Simulation summary

ReSe8TaW2 (Pmm2, no. 25), +1.6% uniaxial strain along [001] | DFT (LDA) | magnetic moment: 0.00 μB per atom
AsMg3P (Cmme, no. 67), +2.4% uniaxial strain along [001] | GW (G0W0@PBE) | calculated direct gap Eg,dir: 1.124 eV
AlAs5In4 (I-4, no. 82) | SevenNet-0 (machine-learned potential) | single-crystal elastic constant C44: 22.50 GPa
N3NbTaV (P-6m2, no. 187), P-6m2 order with 14% unlike pairs | DFT-r2SCAN | DOS near EF (about ±0.4 eV): 0.112 states/eV per atom | energy per atom referenced to the P3m1 atomic arrangement: -0.343 meV/atom